We ran HSE12 on BaGeAs2O8 (C2/m, monoclinic) (+1.6% biaxial strain parallel to (001)) and found that its calculated minimum direct band gap is 5.497 eV and its median photon energy hν for optical transitions is 12.73 eV.

When HP1-SiS2 (P21/c, monoclinic) (+3.6% [010]/[100] shear strain) is calculated with BLYP+D3, the reciprocal of the direction-averaged inverse hole effective mass is 1.599 m₀, the ΔE vs. the undeformed cell is 1.457 meV atom⁻¹ and the τ is 0.545 GPa.

We ran HSE06 hybrid DFT on ScAsS2 (C2/c, monoclinic) and found that its density of states within about 0.2 eV of the Fermi energy is 0.231 states/eV per atom.

When MoOs3 (Pmmn, orthorhombic) (+1.5% (100) biaxial strain, out-of-plane dimension fixed) is calculated with DFT (PBEsol), the density of states within about 0.2 eV of the Fermi energy is 0.782 states/eV per atom, the ΔE vs. the undeformed cell is 17.41 meV atom⁻¹ and the half-trace of the in-plane stress tensor (compression negative) is 12.51 GPa.

We ran MS-PBEl on MgZrCoRh (P-42m, tetragonal) (using the MgZrRuRh cell parameters) and found that its density of states within about 0.4 eV of the Fermi energy is 0.437 states/eV per atom.

We ran r2SCAN meta-GGA on La6CoSn2 (P-62m, hexagonal) (+1.5% biaxial strain parallel to (0001)) and found that its atomic volume is 31 Å3/atom.

We ran DFT (PBEsol) on Ta2TiSiC4 (P3m1, trigonal) (P3m1 atomic arrangement with 20% mixed pairs) and found that its atomic volume is 13 Å3/atom.

When FePtF6 (P-31c, trigonal) (without spin polarization) is calculated with rev-vdW-DF2 (remark: doubtful: it includes the strain energy of another functional's geometry), the ΔE relative to the FM-initialized calculation is 889.6 meV per Fe atom.

We ran revTPSS on TiRhCoPb (F-43m, cubic) (remark: not the ground state) and found that its density of states within about 0.2 eV of the Fermi energy is 0.311 states/eV per atom, its Fermi velocity averaged over the Fermi surface is 2.355 10⁵ m/s, its spin polarization around the Fermi energy is 57.08 % and its largest on-site spin moment is 1.459 Bohr magnetons.

When CdFeC2O6 (R-3, rhombohedral) (AFM, alternating (10-10) planes) is calculated with DFT (PBEsol) (remark: doubtful: the cells may be in different spin or electronic states, so their differences needn't come from the stated change), the ΔE relative to the FM-initialized calculation is -31.39 meV per Fe atom.

We ran PBEsol+SOC on CrNiAl2 (P4/mmm, tetragonal) and found that its total magnetic moment per atom is 0.5 μB per atom.

When MgSc2CSn (P4/mmm, tetragonal) is calculated with r2SCAN meta-GGA, the atomic volume is 18 Å3/atom.

When Na2PbZn2S4 (C2/m, monoclinic) is calculated with SevenNet-l3i5 (machine-learned potential), the incompressibility is 23 GPa.

We ran DFT (PBEsol) on Mn6ZnGe (P-6m2) and found that its total magnetic moment per atom is 0.8 μB per atom.

We ran MGGAC on CrFe2Al (P4/mmm, tetragonal) and found that its density of states within about 0.2 eV of the Fermi energy is 0.990 states/eV per atom and its Fermi velocity averaged over the Fermi surface is 2.124 10⁵ m/s.

We ran PET-OMat-S (machine-learned potential) on SrPbZn2Cl8 (I-4) and found that its arithmetic mean of the Voigt and Reuss shear moduli is 11.10 GPa, its VRH-averaged elastic modulus E is 29.92 GPa, its C11 is 52.83 GPa, its C12 is 28.35 GPa, its C13 is 24.17 GPa and its C33 is 40.36 GPa.

We ran DD-RSH-CAM on Ba2BiI (R-3m, rhombohedral) and found that its calculated energy band gap is 1.7 eV.

When RbKH2I4 (I422) (I422 order with 33% unlike pairs) is calculated with r2SCAN meta-GGA, the energy per atom referenced to the I422-ordered phase with 100% unlike pairs is -1.090 meV atom⁻¹.

When Pb2SnZnS4 (P4/mmm, tetragonal) is calculated with PET-MAD-S 1.6 (machine-learned potential), the atomic volume is 24 Å3/atom.

We ran SOGGA11 on chalcopyrite CuBSe2 (I-42d) (-4.5% biaxial strain in the (001) plane, other dimensions held) and found that its median photon energy hν for optical transitions is 4.602 eV, its ΔE vs. the undeformed cell is 56.66 meV atom⁻¹ and its half-trace of the in-plane stress tensor (compression negative) is -13.04 GPa.

We ran r2SCAN meta-GGA on YOH (F-43m, cubic) (using the LaOH cell parameters) and found that its reciprocal of the direction-averaged inverse hole effective mass is 1.704 m₀.

When PbSi5Ge6 (C222, orthorhombic) is calculated with MN12-SX, the calculated energy band gap is 0.7 eV.

When TiMnPt2 (P4/mmm) is calculated with MS2 (remark: doubtful), the density of states within about 0.2 eV of the Fermi energy is 0.623 states/eV per atom, the Fermi velocity averaged over the Fermi surface is 3.609 10⁵ m/s, the spin polarization around the Fermi energy is -71.33 % and the largest on-site spin moment is 3.217 Bohr magnetons.

We ran r2SCAN+D3(BJ) on HfZrTaSe6 (Cm, monoclinic) and found that its mean distance between the selenium site and the 3 closest atoms is 2.648 Å.

When HfCrPt6 (P4/mmm, tetragonal) is calculated with DFT (PBEsol), the total magnetic moment per atom is 0.4 μB per atom.

When K3SeO4F (P-43m, cubic) is calculated with MS2 (remark: doubtful: it includes the strain energy of another functional's geometry), the formation energy from the elements is -1.7 eV per atom.

We ran MACE-MPA-0 (machine-learned potential) on MgY5Mn3Ni3 (Imm2) and found that its atomic volume is 20 Å3/atom.

When LiIrSn2O6 (R3, rhombohedral) (using the LiIrPb2O6 cell parameters) is calculated with HSE06 hybrid DFT, the calculated energy band gap is 1.0 eV.

We ran PET-OMat-S (machine-learned potential) on VSnS4 (I-4, tetragonal) and found that its lowest zone-center optical phonon frequency (negative if imaginary) is 62.52 1/cm.

When Mg2PtPd3 (Cmmm, orthorhombic) (+2.25% biaxial strain parallel to (001)) is calculated with r2SCAN meta-GGA, the d_max from Pd to its first coordination shell is 2.953 Å and the strain perpendicular to the (001) plane is -3.492 %.

When Mn2Pd4SiGe (Amm2, orthorhombic) (AFM, alternating (010) planes) is calculated with MS-B86bl, the density of states within about 0.4 eV of the Fermi energy is 0.355 states/eV per atom and the largest on-site spin moment is 4.033 Bohr magnetons.

When CaLiBi (P4/nmm, tetragonal) is calculated with OFR2, the atomic volume is 26 Å3/atom.